the surface reaction RhF$_6$(ads) + B(ads) → RhF$_5$(ads) + BF(ads) on Rh(111) was studied in r²SCAN+rVV10//rev-vdW-DF2 (remark: the same calculation in rev-vdW-DF2 missed its lab check; the energy of spin polarization is rev-vdW-DF2's; the slab's lower magnetic state isn't used), where its energy barrier measured from the isolated adsorbed reactants equals 0.47 eV.